Computed values

DFT-r2SCAN run on Ra2ThPt2Au4 (space group P-3m1) finished: ρ = 12.65 g/cm³, ΔE vs. competing phases = 115 meV/atom, E_coh per atom = 4.58 eV per atom, density of states at the Fermi level = 0.41 per eV per atom
DFT-PBEsol run on AcPdGe3 (space group I4mm) finished: ρ = 8.90 g/cm³, ΔE vs. competing phases = -60 meV/atom, density of states at the Fermi level = 0.23 per eV per atom
r²SCAN+U run on WO2 (space group P2_12_12_1) finished: ρ = 10.96 g/cm³; vs experimental value: WO2 (P21/c): density 11.05 g/cm³
DFT-r2SCAN run on WTc4Si3 (space group I4/mcm) finished: ρ = 10.13 g/cm³, ΔE vs. competing phases = 46 meV/atom, E_coh per atom = 6.25 eV per atom, density of states at the Fermi level = 0.79 per eV per atom
r²SCAN+rVV10 run on wurtzite-derived CdSnN2 finished: ρ = 6.95 g/cm³, ΔE vs. competing phases = 75 meV/atom, E_coh per atom = 3.52 eV per atom
DFT-r2SCAN run on RbGaP2 (space group P2_1) finished: ρ = 3.43 g/cm³, ΔE vs. competing phases = 5 meV/atom, E_coh per atom = 3.14 eV per atom
r²SCAN+U run on HfV3O9 (space group Cmc2_1) finished: ρ = 4.40 g/cm³, ΔE vs. competing phases = 57 meV/atom
DFT-r2SCAN run on MnCo3 (space group Cmmm) finished: ρ = 8.33 g/cm³, ΔE vs. competing phases = -5 meV/atom, E_coh per atom = 4.48 eV per atom, density of states at the Fermi level = 0.53 per eV per atom
DFT-r2SCAN run on MgTiAs2O6 (space group P3m1) finished: ρ = 3.90 g/cm³, ΔE vs. competing phases = 119 meV/atom, E_coh per atom = 5.07 eV per atom
rev-vdW-DF2 run on HfMoTeSe3 (space group P-3m1) finished: ρ = 7.45 g/cm³, ΔE vs. competing phases = 60 meV/atom, density of states at the Fermi level = 0.11 per eV per atom
DFT-r2SCAN run on CuB6Se2 (space group Aea2) finished: ρ = 4.21 g/cm³, ΔE vs. competing phases = -63 meV/atom, E_coh per atom = 5.34 eV per atom
r²SCAN+rVV10 run on Ga2Al3Sb3Te3 (space group P1) finished: ρ = 4.88 g/cm³, ΔE vs. competing phases = 31 meV/atom, E_coh per atom = 3.34 eV per atom
DFT-r2SCAN run on HfPdAu (space group I4mm) finished: ρ = 15.21 g/cm³, ΔE vs. competing phases = -33 meV/atom, E_coh per atom = 5.44 eV per atom, density of states at the Fermi level = 0.33 per eV per atom
DFT-r2SCAN run on TiPt5Hg2 (space group P4/mmm) finished: ρ = 18.08 g/cm³, ΔE vs. competing phases = 62 meV/atom, E_coh per atom = 4.72 eV per atom, density of states at the Fermi level = 0.19 per eV per atom
r²SCAN+D4 run on 1T-TiTe2 (space group P-3m1) finished: ρ = 6.06 g/cm³, ΔE vs. competing phases = -35 meV/atom, density of states at the Fermi level = 0.41 per eV per atom; vs experimental value: density 6.28 g/cm³
DFT-r2SCAN run on NaTlAl2(CN2)4 (space group P2_12_12) finished: ρ = 3.84 g/cm³, ΔE vs. competing phases = 69 meV/atom, E_coh per atom = 5.39 eV per atom